| compound | symmetry | system | functional | static dielectric constant used in AMSET | polar phonon effective energy ħω_eff [meV] |
|---|---|---|---|---|---|
| orthorhombic CuHg2AlTe4 | Pmn21 | - | phonons at Γ and the response to a field (r²SCAN+rVV10) | 15.4 | 12 |
| elpasolite Cs2NaBiCl6 | - | - | phonons at Γ and the response to a field (r²SCAN) | 9.8 | 18 |
| Si2TeSe2 | Cc | - | phonons at Γ and the response to a field (r²SCAN+rVV10) | 8.2 | 30 |
| orthorhombic K2PdSe2 | Immm | - | phonons at Γ and the response to a field (r²SCAN+rVV10) | 9.0 | 20 |
| tetragonal Ag2InGaS4 | I-4 | - | phonons at Γ and the response to a field (r²SCAN+rVV10) | 9.2 | 35 |
| monoclinic Ag2In2TeS3 | C2 | - | phonons at Γ and the response to a field (r²SCAN+rVV10) | 10.5 | 27 |
| cubic LiGaSi | F-43m | - | phonons at Γ and the response to a field (r²SCAN) | 19.8 | 43 |
| tetragonal Ga4SnSb2Te | I-42m | - | phonons at Γ and the response to a field (r²SCAN+rVV10) | 17.4 | 22 |
| rock-salt YN | Fm-3m | - | phonons at Γ and the response to a field (r²SCAN) | 79.1 | 68 |
| rhombohedral ordered Hg0.5Zn0.5S | R3m | - | phonons at Γ and the response to a field (r²SCAN+rVV10) | 13.8 | 24 |
| Ba2InO3F | P4/nmm | - | phonons at Γ and the response to a field (r²SCAN) | 20.2 | 43 |
| tetragonal Zn2SnO4 | P4122 | temperature: 600, carriers: holes, doping: 19 | phonons at Γ and the response to a field (r²SCAN+rVV10) | 10.7 | 66 |
| CuAu-I Ga0.5Al0.5As | - | - | phonons at Γ and the response to a field (r²SCAN+rVV10) | 11.6 | 40 |
| Cu2ZnSiTeSe3 | Cm | - | phonons at Γ and the response to a field (r²SCAN) | 11.4 | 27 |
| monoclinic AgZnGaSe3 | Cm | - | phonons at Γ and the response to a field (r²SCAN+rVV10) | 10.3 | 28 |
| tetragonal Ga2SnTe | I-42d | - | phonons at Γ and the response to a field (r²SCAN+rVV10) | 18.7 | 20 |